First-principles data

At the PBEsol level, NbPt₃Al₂ (101) (P4/mmm) (film 10.9 angstroms in thickness) shows a WF of 4.61 eV.
At the r2SCAN level, SnGe₃ (010) (Imm2) (H-terminated 13.7 Å slab) shows a WF of 4.33 eV.
According to r²SCAN+rVV10, HfNb₃CN₂ (100) (Imm2) (film 11.0 angstroms in thickness) has a WF of 3.23 eV.
According to PBEsol, WMoGeSi₃ (010) (Cmcm) (film 4.0 angstroms in thickness) has a WF of 4.46 eV.
At the PBEsol level, a (10-10)-oriented film of BaGa₅ (≈8 Å thick, Ga → Al substitution at the outermost Ga sites) shows a WF of 4.05 eV.
According to r2SCAN, MgLa₂ (001) (Cmcm) (film 11.4 angstroms in thickness) (remark: doubtful: the cells may differ in a second way, such as a distortion that only some of them made, so their differences needn't come from the stated change) has a WF of 3.16 eV.
At the r2SCAN level, PtIn₂ (101) (I4/mcm) (film 6.4 angstroms in thickness) shows a WF of 4.38 eV.
At the r2SCAN level, Co₄AgSe₈ (001) (F-43m) (film 5.0 angstroms in thickness) shows a WF of 5.16 eV.
At the r2SCAN level, a (110) film of CoGaGe (about 10 Å thick (on the ordered crystal's own axes), with Fe for the outermost Co) (remark: doubtful) shows a WF of 4.63 eV.
At the LDA level, Ag₂AsS₃ (010) (Imm2) (film 22.8 angstroms in thickness) shows a WF of 5.67 eV.
At the PBEsol+U level, a (010)-oriented film of YPtAg (≈14-Å-thick layer, indices in the ordered crystal's lattice basis) shows a WF of 2.67 eV.
At the r²SCAN+SOC level, Y₂Pt₂In₃ (100) (C2/m) (film 9.5 angstroms in thickness) shows a WF of 3.76 eV.
At the HSE06 level, Ti₄Ru₅Sn (101) (P4/mmm) (film 9.0 angstroms in thickness) shows a WF of 3.64 eV.
According to HISS, Hf₃O (11-20) (P6₃22) (film 5.5 angstroms in thickness) has a WF of 3.12 eV.
According to r2SCAN, K₄PdAs₂ (0001) (R-3m) (film 9.2 angstroms in thickness) has a WF of 2.31 eV.
According to r2SCAN, Co₆Al₅Ge (010) (Cmmm) (film 6.0 angstroms in thickness) (remark: doubtful) has a WF of 4.87 eV.
At the MGGAC level, Nb₂RuAl₃ (10-10) (P6₃/mmc) (film 4.5 angstroms in thickness) shows a WF of 3.87 eV.
At the PBEsol level, the (100) surface of CrIr (Pmma) (8.3 Å film) shows a WF of 5.12 eV.
At the PBEsol level, a (010)-oriented film of ScHf₅C₆ (≈10-Å-thick layer, film plane {110} in the underlying cubic frame, outermost Hf exchanged for Ta) shows a WF of 4.54 eV.
At the HSE06 level, W₄Mo₃ (001) (C2/m) (film 5.2 angstroms in thickness) shows a WF of 3.97 eV.
At the mBEEF level, AgAl₃ (110) (P4/nmm) (film 10.2 angstroms in thickness) shows a WF of 4.58 eV.
According to r²SCAN+rVV10, the (101) surface of CrNi4 (I4/m) (8.7 Å film) has a WF of 4.76 eV.
At the HSE06 level, Fe₂CoAl (110) (F-43m) (film 4.0 angstroms in thickness) (remark: doubtful: the run may have ended in a false, metastable or unconverged electronic or spin state) shows a WF of 4.67 eV.
According to TASK, the (100) surface of Ag2Te2Se (C2/m) (13.8 Å film) has a WF of 4.95 eV.
According to HSE06, La₃FeGa₃Ge₂ (10-10) (P-62m) (film 18.5 angstroms in thickness) has a WF of 2.89 eV.
According to BLYP, In₃Te (110) (P4/mmm) (film 13.9 angstroms in thickness) has a WF of 3.74 eV.
At the HSE06 level, the (010) surface of Fe2Pt2Pd5 (C2/m) (5.7 Å film) (remark: doubtful: the cells may be in different spin or electronic states, so their differences needn't come from the stated change) shows a WF of 4.81 eV.
According to r²SCAN+SOC, marcasite-type RuN₂ (001) (film 6.7 angstroms in thickness) has a WF of 3.91 eV.
According to LDA, CoCuAl (100) (P2₁/m) (film 3.8 angstroms in thickness) has a WF of 4.36 eV.
According to HSE06, Pd₂Sn₄Sb (0001) (R-3m) (film 9.5 angstroms in thickness) has a WF of 4.14 eV.
According to AM05, YRh₂As₂ (100) (P4/nmm) (film 4.2 angstroms in thickness) has a WF of 4.06 eV.
According to HSE06, the (110) surface of CaMgAuIn (C2/m) (4.1 Å film) has a WF of 2.96 eV.